Calculated properties

DD-PBE0 on HSE06 geometries run on zincblende gallium(III) arsenide (F-43m), Ir substitutional on Ga, charge +1, spin 1/2, about C3v symmetry, nucleus: Ga with 4 As at 2.45 to 2.46 Å, 7.97 Å from the atom with the most spin, mean of 3 alike (remark: sensitive to the k-mesh) finished: net spin on the atom (in its Voronoi cell) = 0.006 electrons
binary-encounter-Bethe (BEB) theory on G0W0 levels//ωB97X-D3(BJ) run on gaseous SiMe3(dmp), name: (3-dimethylaminopropyl)trimethylsilane (remark: not checked against measurements) finished: total electron-impact ionization cross section at 10 eV = 0.243 Å², total electron-impact ionization cross section at 12 eV = 1.13 Å², total electron-impact ionization cross section at 15 eV = 4.13 Å², total electron-impact ionization cross section at 20 eV = 11.3 Å², total electron-impact ionization cross section at 30 eV = 21.4 Å², total electron-impact ionization cross section at 50 eV = 29.3 Å²
PBEsol on HSE06 geometries run on ordered Hf0.5Zr0.5O2 (Pc), W substitutional on Hf adjacent to H at an interstitial site, polar orthorhombic phase, Hf and Zr in alternate (001) planes, charge 0, spin 1/2, about C1 symmetry, nucleus: Zr with 7 O at 2.04 to 2.26 Å, 3.49 Å from the atom with the most spin (remark: hardly checked against measurements for such a metal; the isotropic part lacks core polarization) finished: axial ⁹¹Zr hyperfine coupling b (A∥ = a + 2b) = 0.38 MHz
HSE06 on r2SCAN geometries run on a-Ga2O3, O atom (bonded to 3 Ga; 3.64 Å from the defect) at interstitial H (charge -1; as a hydroxyl; nearest metals Ga at 2.3 Å, Ga at 2.5 Å, Ga at 2.7 Å, Ga at 2.8 Å and Ga at 3.0 Å) (remark: such values missed their lab check; a learned potential made the glass; metals trap two of the electrons; includes a lasting rearrangement of the glass) finished: quadrupole coupling C_Q of ¹⁷O = 6.34 MHz
HISS run on diamond cubic Si (Fd-3m), Zn on Si's site next to interstitial F, net spin 1 μB at charge 0 and 0 μB at charge -1 (remark: such values missed their lab check) finished: relaxation energy (charge 0, from the geometry of charge -1) = 0.21 eV, Huang Rhys factor (charge 0, from the geometry of charge -1) = 10, effective phonon energy (charge 0, along the 0/-1 configuration coordinate) = 20 meV, relaxation energy (charge -1, from the geometry of charge 0) = 0.26 eV, Huang Rhys factor (charge -1, from the geometry of charge 0) = 11, effective phonon energy (charge -1, along the 0/-1 configuration coordinate) = 25 meV
transition-state theory with Eckart tunneling on ωB97M-V//ωB97X-D3(BJ) run on gas-phase reaction of V(N(CH3)2)4 with N2H4 to form V(N(CH3)2)3(NH2NH) and HN(CH3)2 (remark: this method missed its lab check on rates; part of the path wasn't followed, so the barrier may be higher) finished: log10 of the rate constant in cm³ molecule⁻¹ s⁻¹ (100 °C, high-pressure limit) = -23.5, log10 of the rate constant in cm³ molecule⁻¹ s⁻¹ (200 °C, high-pressure limit) = -21.6, log10 of the rate constant in cm³ molecule⁻¹ s⁻¹ (300 °C, high-pressure limit) = -20.3, log10 of the rate constant in cm³ molecule⁻¹ s⁻¹ (400 °C, high-pressure limit) = -19.4
PBEsol on HSE06 geometries run on monoclinic-phase (001) HfO2 on top of a-SiO2, O vacancy (charge +2; 2.5 Å into the monoclinic HfO2 from the interface; nearest its centre are O at 1.8 Å, O at 2.2 Å and Hf at 2.3 Å) in a stack (remark: atoms' shifts narrowly missed their lab check; one small model of the interface) finished: initial-state O 1s binding-energy shift caused by the defect (mean over 2 atoms 2.5 Å from the defect's centre, the lower in value of 2 sorts there) = 0.45 eV, initial-state O 1s binding-energy shift caused by the defect (one atom 2.5 Å from the defect's centre, the higher in value of 2 sorts there) = 0.96 eV, initial-state O 1s binding-energy shift caused by the defect (one atom 2.8 Å from the defect's centre) = 0.57 eV, initial-state O 1s binding-energy shift caused by the defect (one atom 3.0 Å from the defect's centre) = 0.39 eV, initial-state O 1s binding-energy shift caused by the defect (one atom 3.2 Å from the defect's centre) = 0.43 eV, initial-state O 1s binding-energy shift caused by the defect (one atom 3.6 Å from the defect's centre) = 0.64 eV
r2SCAN+rVV10 with HSE06 band edges run on GaAlSb2 (P-4m2), Pd on Al's site, an ordered alloy, with the pure elements as reservoirs (remark: not checked against measurements) finished: formation energy with Fermi level in mid gap = 1.57 eV, most stable charge with Fermi level in mid gap = -1 e
rev-vdW-DF2 on r2SCAN+rVV10 geometries run on amorphous SrTiO3, reaction Sr-O + NH3 → Sr-NH2 + H-O of one molecule with one Sr-O bond, at one 2.54 Å bond picked for a low transition state, with the attacked Sr bonded to 6 O, and the leaving O to 1 Ti and 3 Sr at angles of 98°, 109° and 133° to the bond (remark: barely checked against measurements; a learned potential made the glass; other bonds change too; probably about 0.2 eV too low, to judge by coupled cluster on molecules; the search is unsure in glasses with a metal; the attacked bond doesn't fully break) finished: transition-state energy (relative to the free gas and the empty glass) = 0.35 eV, activation barrier (from the molecule's lowest state beside the bond) = 0.54 eV
transition-state theory with Eckart tunneling on ωB97M-V//ωB97X-D3(BJ) run on gas-phase conversion of Ta(CH3)3Cl2 to Ta(CH3S)(CH3)3Cl via protonolysis by CH3SH with release of HCl (remark: this method missed its lab check on rates) finished: log10 of the reaction probability per collision (100 °C, high-pressure limit) = -16.3, log10 of the reaction probability per collision (200 °C, high-pressure limit) = -13.8, log10 of the reaction probability per collision (300 °C, high-pressure limit) = -12.2, log10 of the reaction probability per collision (400 °C, high-pressure limit) = -11.1
r2SCAN molecular dynamics run on Cu(111) without adsorbates, one impact of a neutral 50 eV Ar atom, normal incidence, impact parameters 1.39 and 1.43 Å to two top-layer Cu atoms, slab at 0 K, depth measured from the topmost host atom, positive inward (remark: one trajectory, not a mean) finished: kinetic energy of the slab (at 204.4 fs) = 9.90 eV, kinetic energy of the slab (at 665.7 fs) = 5.62 eV
DFT-LDA run on La- and Nb-codoped o-HfO2 (Pca2₁), La at 6.25% and Nb at 6.25% of the cation sublattice, (001)-oriented film at -2% epitaxial strain, biaxial, one Hf28La2Nb2O64 special quasirandom structure, uniform switching in which polar layers become spacers and vice versa (remark: the same calculation in r2SCAN+rVV10 missed its lab check; real films switch at far lower fields) finished: intrinsic coercive field from the path's steepest slope (forward) = 13.2 MV/cm, intrinsic coercive field from the path's steepest slope (backward) = 14.4 MV/cm
DFT (r2SCAN) run on amorphous In-Ga-Zn-O (In:Ga:Zn = 3:1:2), O atom (bonded to 2 In and 2 Zn; 2.82 Å from the defect) at an O vacancy holding one H (charge -1; as H on metal; the missing O was bonded to 3 In; nearest metals In at 1.9 Å, In at 2.2 Å, In at 2.2 Å, Zn at 3.5 Å and Zn at 3.5 Å) (remark: such values missed their lab check; a learned potential made the glass; it may ionize in a larger cell; metals trap two of the electrons, and in HSE06 such forms are almost never as stable as charge +1; includes a lasting rearrangement of the glass) finished: quadrupole coupling C_Q of ¹⁷O = 1.81 MHz, field-gradient asymmetry η = 0.73
G0W0@ωB97X-D3(BJ)//ωB97X-D3(BJ) run on gaseous CFClBrI, name: bromochlorofluoroiodomethane (remark: not checked against measurements) finished: binding energy of occupied level 10 (counted from the highest, with levels of like energy grouped) = 21.1 eV, binding energy of occupied level 11 (counted from the highest, with levels of like energy grouped) = 22.9 eV, binding energy of occupied level 12 (counted from the highest, with levels of like energy grouped) = 25.5 eV, binding energy of occupied level 13 (counted from the highest, with levels of like energy grouped) = 27.7 eV, binding energy of occupied level 14 (counted from the highest, with levels of like energy grouped) = 39.2 eV
RPBE run on Ti diffusion along the coincidence interface of Ru(0001) with Si-terminated 3C-SiC(111), 4:3 heterointerface supercell, azimuthal angle 30°, misfit strain of 1.4% and 1.4% accommodated in SiC (remark: the same calculation in r2SCAN missed its lab check; an idealized interface) finished: energy of the substitutional Ti above the most stable state of Ti there = 0.00 eV, energy of the pair of substitutional Ti and a vacancy on Ru sites above the most stable state of Ti there = 1.94 eV, energy of the Ti interstitial or interstitialcy above the most stable state of Ti there = 3.16 eV
PBEsol on r2SCAN+rVV10 geometries run on a shorted capacitor of polar (Pca21) HfO2 (001) between N-ended ZrN(111) electrodes, 8 cation planes thick, rock-salt ZrN strained to fit the film, abrupt single-domain model, polarization counted from cubic fluorite (remark: the same calculation in HSE06 missed its lab check; the electrode is strained by up to 6.9%; an electrode reconstructed) finished: hole barrier (interface that the polarization points toward) = 0.79 eV
DFT-LDA run on CaO:Ba (rock salt, 4 Ba_Ca in 16 f.u.), SQS, no configurational averaging, zero stress, space group: P1, pseudocubic axes: a ≤ b ≤ c (remark: the same calculation in r2SCAN+rVV10 missed its lab check) finished: soft-mode frequency along a = 173 cm-1, soft-mode frequency along b = 127 cm-1, soft-mode frequency along c = 141 cm-1, soft-mode share of the ionic permittivity along a = 0.19, soft-mode share of the ionic permittivity along b = 0.10, soft-mode share of the ionic permittivity along c = 0.12
rev-vdW-DF2 run on AlN(10-10) with all Al on-top sites singly occupied by NH2 and all N on-top sites by H, band of the Hf-N stretch of NH bonded to Al and Hf (one mode per cell) at the reacting site after the step N-H* + N-Hf(NH2)3* → (N)2Hf(NH2)2* + NH3 (earlier: HfCl4 binds at N-H and loses Cl as HCl, then NH3 replaces the grafted group's Cl with NH2, releasing HCl (three times)), supercell cross-section 0.9 nm² (remark: the product may have lower forms; less sure, as it couples to atoms that were held) finished: harmonic wavenumber = 558 cm-1
DD-PBE0 on HSE06 geometries run on monoclinic zirconium oxide (P2_1/c), Cl substitutional on O adjacent to a Mg substitutional on Zr, charge -2, spin 1/2, on the O site with 3 Zr at a mean 2.09 Å, about C1 symmetry, nucleus: Zr with 7 O at 2.05 to 2.29 Å, 3.29 Å from the atom with the most spin (remark: not checked against measurements) finished: quadrupole coupling eQVzz/h of ⁹¹Zr = -21.1 MHz
hybrid DFT (HSE06) run on C (Fd-3m), Ag on C's site, charge -1, spin 1, about C3v symmetry, nucleus: C with 3 C at 1.47 to 1.50 Å and 1 Ag at 1.90 Å, 1.9 Å from the atom with the most spin, mean of 3 alike finished: principal ¹³C hyperfine value (smallest in size) = 6.32 MHz, principal ¹³C hyperfine value (middle in size) = 7.65 MHz, principal ¹³C hyperfine value (largest in size) = 73.0 MHz, core-polarization part of the isotropic ¹³C hyperfine coupling = -27.1 MHz
r2SCAN on r2SCAN+rVV10 geometries run on β-Si3N4(0001) slab terminated by 6.0 NH2 and 6.0 NH per square nanometer of surface, C atom (in a molecule with no bond to the surface; bonded to N and 3 C; one of 2 alike) of intact adsorbed W(NtBu)2(NMe2)2, adsorption density 0.67 nm⁻² finished: Bader charge of C (ground state) = 0.47 e, Bader charge of C (with the core hole, counting its charge) = -0.65 e, adsorbate's gain of Bader electrons with the core hole (which overstates the charge transfer) = 0.05
DFT (r2SCAN) run on amorphous Ga-Zn oxide (Ga:Zn = 2:1), O atom (bonded to 2 Ga and 1 Zn; 3.70 Å from the defect) at interstitial H (charge -1; as a hydroxyl; nearest metals Ga at 2.4 Å, Zn at 2.4 Å, Zn at 2.5 Å, Ga at 3.0 Å and Ga at 3.4 Å) (remark: such values missed their lab check; a learned potential made the glass; metals trap two of the electrons; includes a lasting rearrangement of the glass) finished: quadrupole coupling C_Q of ¹⁷O = 4.50 MHz, field-gradient asymmetry η = 0.40
ωB97X-D3(BJ) run on the product complex of the gas-phase ligand exchange MoO2F2 + SiH(CH3)3 → MoH(O)2F + SiF(CH3)3, singlet finished: Mo-F distance (bond that the reaction breaks) = 2.44 Å, Mo-F Mayer bond order (bond that the reaction breaks) = 0.15, Si-H distance (bond that the reaction breaks) = 4.01 Å, Si-H Mayer bond order (bond that the reaction breaks) = 0.00, Mo-H distance (bond that the reaction forms) = 1.70 Å, Mo-H Mayer bond order (bond that the reaction forms) = 0.95
DD-r2SCAN run on zincblende cadmium telluride (F-43m), Os substitutional on Cd, μ_tot(q = +2) = 0 μB, μ_tot(q = +1) = 1 μB (remark: from an extrapolated curve; such barriers missed their lab check, and real ones can be far lower) finished: classical capture barrier from the configuration-coordinate curves (electron capture at charge +2) = 1.03 eV
optB88-vdW//rev-vdW-DF2 run on reaction Al(CH3CH(CH2)CH3)(hfac)* → Al(CH3CH(CH2)CH3)* + hfac* on Al/Cu-terminated θ-CuAl2(101), hfac: hexafluoroacetylacetonate (remark: this method puts whole depositions too far uphill; the surface itself rearranges) finished: reaction energy (each species adsorbed separately) = 1.08 eV
optB88-vdW//rev-vdW-DF2 run on reaction IrCp(CO)2* + O* → IrCp(CO)* + CO2* on Ir(111) precovered with 5.0 O per nm², cell cross-section 1.61 nm^2 (remark: the same calculation in rev-vdW-DF2 missed its lab check on clean surfaces' barriers; an adsorbate's ring lies on the surface, and has nearly left its metal) finished: activation barrier from the separately adsorbed reactants = 1.59 eV
optB88-vdW//rev-vdW-DF2 run on CH3CHOH* on O-precovered Mo(110), 10.7 O nm⁻², cell cross-section 1.12 nm^2 (remark: the same calculation in rev-vdW-DF2 missed its lab check on clean surfaces; the layer has a lower arrangement that the search missed) finished: formation energy (against CH4(g), H2O(g) and H2(g)) = 1.07 eV
DD-r2SCAN run on C-type scandium(III) oxide, O-site vacancy, μ_tot(q = +1) = 1 μB, μ_tot(q = 0) = 0 μB (remark: such values missed their lab check) finished: emission width at 0 K (electron capture at charge +1) = 0.53 eV, emission width at 0 K (hole capture at charge 0) = 0.56 eV
RPBE//rev-vdW-DF2 run on the reaction Ni(EtCp)2* → Ni(EtCp)* + (EtCp)* on Al/Ni-terminated NiAl(110) precovered with 1.8 CH3CH(CH2)CH3 per nm², 1.64 nm² cell (remark: DFT didn't follow the whole path; the reactant is unbound in this method, so this means little) finished: activation barrier from the adsorbed reactant = 1.36 eV
r2SCAN-D4//ωB97X-D3(BJ) run on reactant complex of the gas-phase abstraction Pt(CH3)2(cod) + F → Pt(cyclo[CH2CH2CHCHCH2CHCHCH])(CH3)2 + HF, doublet; cod: 1,5-cyclooctadiene (remark: not checked against measurements) finished: enthalpy at 298 K relative to the separated reactants = -206.0 kJ/mol
HISS run on periclase (magnesia), Ni substitutional on Mg, μ_tot(q = 0) = 2 μB, μ_tot(q = -1) = 1 μB (remark: such values missed their lab check) finished: emission width at 0 K (hole capture at charge -1) = 0.76 eV
r2SCAN+rVV10 run on ferroelectric Pca21-phase ZrO2 with uncompensated V_O (1.56% of O sites), Zr32O63 supercell of a (001) film at 0% biaxial strain, uniform switching path where polar and spacer layers trade places in function finished: volume per cation site (at the transition state) = 33.97 Å³, calculated band gap (at the transition state) = 1.62 eV